Cl loss from Ti(CH₃)Cl₃* to give Ti(CH₃)Cl₂* and Cl* on Si-terminated C49-TiSi₂(021) (a axis shortest, b axis longest) by harmonic transition-state theory on r²SCAN+rVV10//rev-vdW-DF2 (remark: the same calculation in rev-vdW-DF2 missed its lab check on barriers; the surface itself rearranges; DFT didn't follow the whole path) => log10 of the reverse reaction rate per site in s⁻¹ at unit coverages and 300 °C -0.2